Crystal; Symmetry; System; Method; EPC constant λ; Mean free path l_e of conduction electrons at 300 K [nm]
La-Sc-Sn compound La2ScSn2; Immm; at the lattice parameters of La2ScGe2; r²SCAN; 0.304; 4.750
Pt-Cu compound PtCu3; Cmmm; at the lattice parameters of PtPd3; GGA-PBEsol; 0.222; 14.44
HfTaZrSi6; P2; on the lattice of HfTaVSi6; GGA-PBEsol; 0.240; 17.29
Ti-Ta-Pt-Al compound TiTaPtAl5; Pmm2; -; r²SCAN; 0.312; 6.823